Q: What does GW (G0W0@r²SCAN) give for CaGeBr₆ (space group Fm3̄m, #225) (at the lattice parameters of SrGeBr₆)?
A: The calculated band gap is 2.00 eV.

Q: What does DD-r²SCANH give for ZrSrTeO₆ (space group P312, #149)?
A: The calculated band gap is 5.98 eV.

Task: estimate the PBEsol result for Ta₂B (space group I4/mcm, #140) (+4.5% (001) biaxial strain).
Answer: calculated band gap 0.00 eV
When unstrained Ta2B (C16 (Al2Cu type), I4/mcm) is measured, the band gap is 0 eV (a metal, no gap).

Task: estimate the BEEF-vdW result for Pd₈Te (space group I4/mmm, #139) (uniaxial strain ε = +1.5% along [110]).
Answer: calculated band gap 0.00 eV

Task: estimate the rev-vdW-DF2 result for CO₂-III (space group Cmce, #64) (under 6 GPa pressure).
Answer: calculated band gap 6.14 eV

Q: What does PBEsol give for Sb₂AlPAs₂ (space group P3m1, #156) (under 3 GPa pressure)?
A: The calculated band gap is 0.00 eV.

Task: estimate the TPSS result for CsBr3 (space group R-3m).
Answer: calculated band gap 2.46 eV

Q: What does MS1 give for In₃Ag₂Ni₆Pd (space group P3m1, #156)?
A: The calculated band gap is 0.00 eV.